Computed values

| Formula | Space group | Case | Theory | Remark | Result |
|---|---|---|---|---|---|
| beta-Ga2O3 | C2/m | C on O's site next to Hf on Ga's site, charge -1, on the Ga site with 6 O at 1.94 to 2.08 Å and the O site with 4 Ga at 1.87 to 2.08 Å | r2SCAN | such values missed their lab check | O 1s binding energy shift relative to defect-free bulk in the initial-state approximation (single atom 2.2 Å from the defect centre) -0.47 eV; O 1s binding energy shift relative to defect-free bulk in the initial-state approximation (single atom 2.3 Å from the defect centre) -0.86 eV; O 1s binding energy shift relative to defect-free bulk in the initial-state approximation (single atom 2.4 Å from the defect centre) -0.20 eV; O 1s binding energy shift relative to defect-free bulk in the initial-state approximation (single atom 2.5 Å from the defect centre) -0.41 eV; initial-state O 1s BE shift vs. pristine bulk (one atom at 3.1 Å from the defect center, lower-valued of 2 distinct environments there) -1.00 eV; mean O 1s BE shift vs. defect-free bulk in the initial-state approximation (2 atoms 3.1 Å from the defect centre, higher-valued of 2 groups at this distance) -0.50 eV |
| ordered Hf0.5Zr0.5O2 | Pc, no. 7 | (La_Zr–W_Hf) defect complex, polar orthorhombic phase, Hf and Zr in alternate (001) planes, charge +1 | r2SCAN | such values missed their lab check | O 1s binding energy shift relative to defect-free bulk in the initial-state approximation (single atom 3.9 Å from the defect centre) -0.15 eV; O 1s binding energy shift relative to defect-free bulk in the initial-state approximation (single atom 4.2 Å from the defect centre) -0.09 eV |